Simulation summary

[r2SCAN+D3(BJ)-ATM] calcium titanate-type MgAl₂O₄, vanadium substituting for magnesium, 1 out of 10: net spin magnetisation per cell = 3 μ_B, maximum local spin moment = 2.337 μ_B
[rVV10] Al₃B₅N₅P₃ (space group #8), point defect V_B (q = 0) (site 1 of 5), periodic cell with 32 atoms (remark: doubtful: the cell, or its vacuum, may be too small for this result): net spin magnetisation per cell = 0.500 μ_B, maximum local spin moment = 0.102 μ_B
[r2SCAN+rVV10] CoHfF6 (space group Fm-3m), Cu substituting for Co, 1 in 4: net spin magnetisation per cell = 10 μ_B, maximum local spin moment = 2.764 μ_B
[GGA-PBEsol] NaO₂Br (space group #14), point defect V_Br (q = 0), periodic cell with 32 atoms (remark: doubtful): net spin magnetisation per cell = 0.500 μ_B, maximum local spin moment = 0.163 μ_B
[DD-r2SCANH] Pb₂AlTaO₆ (space group #148), point defect Ge_Al, 1 out of 4 (remark: doubtful): net spin magnetisation per cell = 0.250 μ_B, maximum local spin moment = 0.022 μ_B
[EV93] RbKNaSb (space group #216), point defect V_K (q = 0), periodic cell with 32 atoms (remark: doubtful): net spin magnetisation per cell = 0.938 μ_B
[HLE17] RaMg₂S₃ (space group #71), point defect Bi_S (6-fold site), 1 out of 27: net spin magnetisation per cell = 0.998 μ_B, maximum local spin moment = 0.401 μ_B
[r2SCAN meta-GGA] CsCaMnCl₆ (space group #5), point defect Csᵢ (q = 0), periodic cell with 27 atoms: net spin magnetisation per cell = 13 μ_B, maximum local spin moment = 4.569 μ_B
[r2SCAN+rVV10] LiBaInCl6 (space group P312), Se substituting for Cl, 5.56% Se: net spin magnetisation per cell = 1 μ_B, maximum local spin moment = 0.640 μ_B
[GGA-PBEsol] NaAlP₂S₆ (space group #43), point defect Br_S (site 2 of 3), 1 out of 24: net spin magnetisation per cell = 1 μ_B, maximum local spin moment = 0.198 μ_B
[DFT-LDA] high-temperature hexagonal BaAl₂O₄, point defect Fe_Al, 25% Fe doping: net spin magnetisation per cell = 5 μ_B, maximum local spin moment = 3.770 μ_B
[GGA-PBEsol] α-cristobalite GeO2 (space group P41212), P substituting for O, 1 in 16: net spin magnetisation per cell = 1 μ_B, maximum local spin moment = 0.467 μ_B